Simulation summary

Within Boltzmann equation in r2SCAN+rVV10, MgCd4O5 [I-4, No. 82] is found to have a relative coherence contribution to the lattice thermal conductivity at 300 K (BTE, r2SCAN) of 2.38 %, a r2SCAN+rVV10 anisotropy ratio (max/min) of the lattice thermal conductivity at 300 K of 1.28, a vdW-corrected r2SCAN phonon thermal conductivity κph in the direction of poorest heat conduction at 300 K of 5.53 W/m·K, a mean relative phonon linewidth at 300 K (dispersion-corrected r2SCAN) of 1.4 % and a κl,avg (300 K, phonon BTE, r2SCAN) of 6.55 W/m·K.
Within G₀W₀@PBEsol, MgTi4N5 [Immm, No. 71] (start: PBEsol) is found to have a G0W0/PBEsol hot-electron lifetime at 2 eV of 2.79 fs, an electron inelastic mean free path at 2 eV (G0W0 on top of PBEsol) of 0.5 nm, a hole lifetime at 2 eV (G0W0 on PBEsol) of 10.7 fs, a hole λ_inel (2 eV, G₀W₀ on PBEsol) of 4.1 nm and an electron inelastic mean free path at 5 eV (G0W0 on top of PBEsol) of 0.3 nm.
Rb3Ag2F6 [C2/c] was studied in DFT-r2SCAN, where its V/N equals 18.6 Å^3/atom.
Within DFT-r2SCAN, Ca2Ru2O7 [Fd-3m] is found to have a V/N of 12.1 Å^3/atom.
Within BSE on r2SCAN, potassium nitrite [Cm, No. 8] is found to have a N K-edge linear dichroism of 21.92 Mb and an energy of the first N K-edge peak below the conduction band minimum (BSE) of 7.8 eV.
KYO2 [R-3m, No. 166] was studied in DFT-r2SCAN, where its ρ equals 4.15 g cm⁻³, its energy above the lowest-energy combination of other phases equals -142 meV/atom and its cohesive energy of the solid equals 5.67 eV atom⁻¹.
HoFe4Ge2 [P4_2/mnm, No. 136] was studied in DFT-r2SCAN, where its bulk modulus equals 127 GPa.
Within DFT-r2SCAN, AlTi3N2 (10-10) [P6_3/mmc, No. 194] is found to have an E_surf of 1.79 J/m².
Within r2SCAN+U with the gap of HSE06, with independent particles, double perovskite Ca2FeWO6 [P2_1/c, No. 14] is found to have a 365 nm k value of the film of 0.05 and a thin-film refractive index (n) at λ = 365 nm of 2.46.
Within DFT-HSE06, Ba2Cu2O3 [C2/m, No. 12] is found to have a V/N of 21.3 Å^3/atom.
CaWO4 [I41/a] was studied in DD-RSH-CAM with spin-orbit coupling, where its calculated electronic band gap equals 7.25 eV.
Within r2SCAN+rVV10, CaBiO3 (11-1) [P2_1/c, No. 14] is found to have an E_surf of 1.01 J/m².
chalcopyrite ZnGeAs2 [I-42d] was studied in DFT-r2SCAN, where its high-frequency dielectric constant ε∞ (r2SCAN) equals 13.30.
Within DFT-r2SCAN, scandium(III) oxide (10-14) [R-3c, No. 167] is found to have an E_surf of 1.66 J/m².
The (010) surface of Th3Si2S [Immm] was studied in DFT-r2SCAN, where its work function equals 3.20 eV.
Within AMSET without the carriers' screening of phonons (r2SCAN's bands fitted to HSE06's, with spin-orbit coupling), CuHg2AlS4 [I-4, No. 82] is found to have a polar optical phonon (POP) fraction of intrinsic electron scattering at 600 K of 97 %, a thermoelectric power factor (PF) anisotropy ratio, best/worst axis, with electron doping optimised for the best axis (AMSET, T = 600 K) of 1.2, a (S²σ)_max along the best-performing axis (n-type, T = 600 K, AMSET) of 3.6 μW/(cm K²), an electrical conductivity at an electron concentration of 10¹⁹ cm⁻³ and 600 K (AMSET) of 106 S/cm and an AMSET carrier mobility at an n-type doping level of 10¹⁹ cm⁻³ and T = 600 K of 66 cm²/Vs.